Calculated properties

HSE06 gives La3Pd8Bi4 (space group Fm-3m, cubic) a calculated Eg of 0.0 eV.
a search for surface states (r²SCAN) predicts that chernovite-(Y) (YAsO4) has a calculated band gap narrowing due to unoccupied surface states of 0.04 eV, a calculated energy by which filled surface states extend into the bandgap of 0.41 eV and a calculated total extent of surface states into the band gap of 0.46 eV.
the study of adsorption in HSE06+D4 (starting from r²SCAN's structures) gives the (001) ScRh3As surface (space group I4mm, tetragonal) a HSE06+D4 adsorption energy of hydrogen of -0.98 eV.
r²SCAN predicts that NaNi5As3 (space group Cmcm, orthorhombic) has a cell volume per atom of 14 Å³/atom.
RPBE predicts that the (101) surface of Au7CdAl2 (space group P21) (slab: large) has a RPBE adsorption energy of OH of -0.72 eV, a RPBE adsorption energy of OOH of 3.01 eV and a ΔE_OH* − ΔE_OOH* calculated with RPBE of -3.73 eV.
r²SCAN predicts that the (100) Ca2V2O7 surface (space group P-1, triclinic) has a H2O adsorption energy of -0.98 eV.
r²SCAN predicts that BeSi12O24 (space group P1, triclinic) (NSP calculation) has a ΔEf of -2.9 eV atom⁻¹.
r²SCAN+rVV10 gives the (110) BaAu2Bi4 surface (space group P4_2/mnm, tetragonal) a surface energy of 0.5 J/m^2.
HSE06 predicts that tetragonal CuRh2O4 has a ΔEf of -0.8 eV atom⁻¹.
r²SCAN gives SrNi3Ge2 (space group P6_3/mmc, hexagonal) a ΔEf of -0.5 eV atom⁻¹.
r²SCAN+D4 predicts that the (01-2) VS2Cl2 surface (space group P-1, triclinic) has a surface energy of 0.2 J/m^2.
HSE06 gives RbPrZnSe3 (space group Cmcm, orthorhombic) (remark: 4f levels left out) a calculated Eg of 2.9 eV.
r²SCAN gives a dilute Fe impurity in Co3Ga (space group P6_3/mmc, hexagonal) a solution enthalpy ΔH_sol of iron of -0.29 eV, an E_sol(Fe) at the solubility limit of 0.34 eV and a Fe-induced volume change per dopant atom of 0.9 Å3.
r²SCAN+rVV10 predicts that CoNi8 (space group I4/mmm, tetragonal) has a volumetric mass density of 9.37 g cm⁻³, an energy relative to competing phases of -1 meV per atom, a cohesive energy per atom of 4.93 eV atom⁻¹ and a D(EF) of 0.81 per eV per atom.
the study of a defect (r²SCAN+rVV10, against HSE06's band edges) gives the point defect H(i) in HgCd3S4 (space group P-43m, cubic) a defect formation energy for a midgap Fermi level, minimized over the allowed atomic chemical potentials of 0.91 eV.
r²SCAN predicts that Ba2InO3I (space group P4/nmm, tetragonal) has a calculated Eg of 2.3 eV.
r²SCAN+rVV10, against HSE06's band edges predicts that the point defect H(i) in Dy3S2Cl5 (space group Pnma, orthorhombic) (remark: 4f levels left out) has a deepest defect level measured from the nearest band edge of 1.81 eV, a defect donor level below the conduction band edge of 1.81 eV, a defect acceptor level above the valence band edge of 2.52 eV and a defect formation energy of interstitial hydrogen in the +1 charge state for EF at the top of the valence band of -0.49 eV.
G0W0@r²SCAN (with r²SCAN's spin-orbit coupling added) gives Ba3Hf2O7 (space group I4/mmm, tetragonal) a calculated minimum direct band gap (G0W0+SOC) of 5.72 eV and a calculated energy difference between the lowest direct and fundamental quasiparticle gaps (G₀W₀ including spin–orbit coupling) of 0.05 eV.
r²SCAN+rVV10 predicts that the neutral point defect V(Bi) in Bi2SbSe3 (space group P-3m1, trigonal) has a vacancy-induced change in total magnetic moment of 0.00 Bohr magnetons.
GGA-PBEsol predicts that Ba2O(SeO4) (space group P2_1/c, monoclinic) has a volumetric mass density of 4.88 g cm⁻³ and an energy relative to competing phases of 14 meV per atom.
r²SCAN predicts that La5Ni2Cu5 (space group C2/m) has a magnetization M of 0.0 μB per atom.
r²SCAN+rVV10 predicts that Rb2Sn(OH)6 (space group R-3, rhombohedral) has a bulk modulus B of 37 GPa.
a hydrogen-like model (on r²SCAN+rVV10's band mass) predicts that the point defect Cd(i) in CdSb2 (space group I4_122, tetragonal) (remark: a hydrogen-like estimate) has a defect donor level below the conduction band edge of 0.00 eV and a deepest defect level measured from the nearest band edge of 0.02 eV.
r²SCAN predicts that C15 YIr2 (space group Fd-3m, cubic) has an energy of adsorption of NH3 (r²SCAN meta-GGA) of -1.27 eV and a r2SCAN adsorption energy difference (H2O minus NH3) of 0.034 eV.